Task: estimate the r²SCAN result for Ag2InAlSe4 in I-4.
Answer: Debye mean of the sound speeds 1.90 km/s, highest sound speed in any direction 3.95 km/s, lowest sound speed in any direction 1.31 km/s, acoustic impedance of a polycrystal 19.9 MRayl and least lattice thermal conductivity at 300 K by Cahill's model 0.43 W/(m K)